Simulation summary

Task: estimate the PW6B95-D3(BJ)//ωB97X-D3(BJ) result for the protolytic elimination of HCl from TaCl₄I + HI to form TaCl₃I₂ in the gas phase (remark: the same calculation in ωB97M-V missed its lab check on activation energies).
Answer: enthalpic barrier at 298 K from infinitely separated reactants along the singlet reaction path 20.0 kJ mol⁻¹

Q: What does r2SCAN+rVV10 give for the reaction N2H4(g) → NH2* + NH2* (dissociative adsorption; NH2 goes to the Ga atom and NH2 to the N atom) at two top atoms that face each other across a trough (bare Ga and bare N) on clean GaN(101̄0) surface (periodic surface cell, 1.32 nm²) (remark: not checked against measurements)?
A: The adsorption energy prior to reaction, negative for binding is -2.18 eV and the energy change on going from the separated reactants to the product is -1.70 eV.

Task: estimate the PBE0-D3(BJ)/SMD//B3LYP-D4 result for the aqueous scission of the tin–oxygen bond in Sn(OH)-OSnOH (a molecular model for SnO) by HF in the presence of H₃O⁺ (microsolvated by 3 additional H2O, c(preassociated etchant) = 1 mol/L, entering ligand first adds to the metal center) (remark: this method missed its lab check; the change with temperature is unreliable; rough, as its top isn't a saddle; the metal has fewer neighbors than in many solids, so may react far more easily than its film; the metal may hold too few waters; ωB97M-V's barriers on metals are below measured ones; forms with a further bridge, which can be much lower, were left out).
Answer: log₁₀(k_TST/s⁻¹) per bond (80 °C, [preassociated etchant] = 1 M) 6.8

Task: estimate the B3LYP-D4/C-PCM result for the third transition state in the aqueous cleavage of the Si-O bond of SiF2-O in the ring SiF2O(SiH2O)3 (a cluster model of SiO2) by H3PO4 (3 further explicit waters, etchant at 1 mol/L, associative path; at this point: Si-O breaks).
Answer: Si–O distance to the leaving group 2.317 angstrom and magnitude of the imaginary frequency ν‡ 149 cm^-1

Task: estimate the r2SCAN+rVV10 result for the band of the antisymmetric Co-C stretch of CH bonded to two C and Co (2 modes per cell) at the reacting site after the step CoCp(CO)2 → Co(C5H5)(CO)* + CO* on Ir(111) (clean) (supercell cross-section 1.0 nm²) (remark: not checked against measurements; the product may have lower forms).
Answer: I_IR per cell (E ⊥ surface) 1.0 km/mol

Task: estimate the DFT (r2SCAN) result for near-interfacial V_O defect with one H atom added, a-Al₂O₃ on a-SiO₂ (at a depth of 1.7 Å in amorphous SiO₂ from interface 1) (remark: one site in one model; not checked against measurements).
Answer: binding energy (positive if bound) relative to interstitial H 4.3 Å into the amorphous SiO₂, Fermi level at mid-gap of amorphous Al₂O₃ 1.61 eV and E_B, positive when bound, relative to interstitial H 4.3 Å deep in amorphous SiO₂, E_F = E_CBM of amorphous Al₂O₃ -0.06 eV

Task: estimate the hybrid DFT (HSE06) result for an O vacancy near the interface of orthorhombic HfO₂(100) on amorphous SiO₂ (5.8 Å into orthorhombic HfO₂ from interface 1, site bonded to 3 Hf) (remark: one site in one model).
Answer: net spin magnetic moment in charge state -2 0.00 μB and shortest Hf-Hf distance across the vacancy in charge state -2 3.26 angstrom

Q: What does r2SCAN on HSE06 geometries give for the complex formed by an oxygen atom occupying an arsenic lattice site and a silicon atom occupying a gallium lattice site in zincblende GaAs (charge +1, spin 1/2, about C1 symmetry, nucleus: Ga with 4 As at 2.45 to 2.46 Å, 4.08 Å from the atom with the most spin) (remark: this charge is never the stable one)?
A: The site spin magnetisation (Voronoi-cell integration) is 0.023 electrons.

Task: estimate the rev-vdW-DF2 on r2SCAN+rVV10 geometries result for one triplet O2 molecule in Nb₂O₅ in the amorphous state (at one cell's bottleneck, in a ring of 8 Nb and 8 O atoms, centred 1.94 Å from the nearest atom of the undisturbed glass, closest contact O to O 2.37 Å) (remark: not checked against measurements; a learned potential made the glass; bonds of the glass change; the search can miss sites where the gas takes an electron or reacts; a lower path may be missing; counted from a lower form of the glass).
Answer: percolation barrier for diffusion through the glass, measured from the deepest site 1.95 eV

Task: estimate the harmonic transition-state theory on optB88-vdW//rev-vdW-DF2 result for the reaction Ru(CH2CHCHCH2)(PhEt)* → Ru(PhEt)* + CH2CHCHCH2* on Ru(0001) precovered with 1.3 PhEt per nm² (1.59 nm² cell, PhEt: ethylbenzene) (remark: the same calculation in rev-vdW-DF2 missed its lab check on clean surfaces' barriers; an adsorbate's ring lies on the surface, and has nearly left its metal; the barrier may be far too high, as the path may not begin at the reactant's lowest pose; DFT didn't follow the whole path; may be too fast, as any rise to the separated fragments isn't counted).
Answer: log10 of the forward rate coefficient in s⁻¹ at 200 °C 7.5, log10 of the forward rate coefficient in s⁻¹ at 300 °C 8.3 and log10 of the forward rate coefficient in s⁻¹ at 400 °C 8.9

Q: What does harmonic transition-state theory on optB88-vdW//rev-vdW-DF2 give for the reaction Rh(CH2CHCH2)(CO)2* → Rh(CH2CHCH2)(CO)* + CO* on Si-terminated MnP-type RhSi(011) (axes b < a < c) precovered with 7.6 I per nm² (cell cross-section 1.58 nm^2) (remark: the same calculation in rev-vdW-DF2 missed its lab check on clean surfaces' barriers; may be too fast, as any rise to the separated fragments isn't counted)?
A: The log10 of the probability of reaction per impinging gas molecule at 300 °C, provided the layer does not block it is -6.9.

Task: estimate the PBEsol on r2SCAN geometries result for vacancy-assisted titanium migration in cubic Mo-Al compound Mo₃Al (Pm3̄n, cubic) (Mo-site substitutional–vacancy pair, vacancy also on the Mo site) (remark: the same calculation in r2SCAN missed its lab check; an upper bound).
Answer: Q at fixed vacancy concentration 3.41 eV